Calculated properties

[r²SCAN] low-density non-crystalline InGaZnO₄ (mass density 4.75 g/cm³), O atom (bonded to 4 Zn; 2.63 Å from the defect) at an O vacancy holding one H (charge -1; as H on metal; the missing O was bonded to 1 In and 2 Ga; nearest metals Ga at 1.6 Å, Ga at 1.8 Å, In at 2.3 Å, Zn at 3.2 Å and Zn at 3.2 Å) (remark: such values missed their lab check; a learned potential made the glass; metals trap two of the electrons, and in HSE06 such forms are almost never as stable as charge +1): C_Q (e²qQ/h) of ¹⁷O = 2.99 MHz, ηQ = 0.66